With r2SCAN+rVV10, we obtain for strontium palladium tungsten oxide (Sr2PdWO6) (P2_1/c) a theoretical smallest direct gap of 1.41 eV. With HSEsol, we obtain for Ba2NCl (R-3m) a theoretical smallest direct gap of 1.77 eV, a crystal density of 5.03 g/cc and an energy relative to competing phases of -43 meV/atom. With the free ion's multiplets, we obtain for uranium tantalum tungsten nitride (U2TaWN6) (C2/m) an effective paramagnetic moment μ_eff of the isolated f-electron ion at room temperature of 3.7 μB. With r2SCAN+rVV10, we obtain for LiEuF3 (P63/mmc) a crystal density of 4.94 g/cc, an energy relative to competing phases of 114 meV/atom, an E_coh of 4.99 eV per atom and a DOS at the Fermi level of 0.08 per eV per atom. With r2SCAN meta-GGA, we obtain for ScZrAsP (P4/mmm) a shear modulus μ of 75 GPa and an elastic modulus (E) of 185 GPa. With HSE06 hybrid DFT, we obtain for lithium lutetium magnesium selenide (LiLuMgSe3) (R3m) a theoretical band-gap energy of 2.90 eV. With r2SCAN+rVV10, we obtain for RbTlTe2 (I4/mcm) a shear modulus μ of 12 GPa and an elastic modulus (E) of 30 GPa. Calculations on Cs2NiGeBr6 (R3m) with r2SCAN meta-GGA yield a maximum magnetic moment on an individual atom of 1.55 μB, a volume magnetization μ_0M of 0.00 T and an energy gain of the FM state over the most stable alternative spin configuration of -3 meV per magnetic atom. Calculations on lithium strontium aluminum fluoride (LiSAF) with DFT (PBE) yield a crystal density of 3.28 g/cc, an energy relative to competing phases of -20 meV/atom and an E_coh of 5.09 eV per atom. Experiment gives it a density of 3.45 g/cm³ (trigonal, 300 K). With DFT (PBE), we obtain for strontium dicarbide (Pa-3) a magnetic moment of 0.00 μ_B/atom. With r2SCAN meta-GGA, we obtain for intermetallic PrAu4Zn (R3m) a heat of formation of -0.55 eV per atom. With r2SCAN meta-GGA, we obtain for ordered W0.75Mo0.25O2 (P1) (treated as non-magnetic) a cell volume per atom of 11.0 Å^3/atom. With r2SCAN meta-GGA, we obtain for lithium cadmium indium fluoride (LiCdInF6) (R3) a cell volume per atom of 13.8 Å^3/atom. With DFT (PBE), we obtain for intermetallic MgIrPdAl (F-43m) a cell volume per atom of 14.7 Å^3/atom. With HSE06 hybrid DFT, we obtain for LuSe2 (P21/c) a theoretical smallest direct gap of 1.61 eV. With r2SCAN meta-GGA, we obtain for strontium lutetium zinc oxide (SrLu2ZnO5) (Immm) a heat of formation of -3.09 eV per atom.